| compound | symmetry | system | functional | specific surface energy [J m-2] |
|---|---|---|---|---|
| CuPd2Zr(100) slab | Pmmn | 6.8 Å thick film | EAM (force field) | 1.68 |